DFT results

Q: What does DFT (r2SCAN) give for MnB4 (Immm)?
A: The mean Bader basin volume V_Bader of Mn is 7.8 Å3 and the mean Bader basin volume V_Bader of B is 7.1 Å3.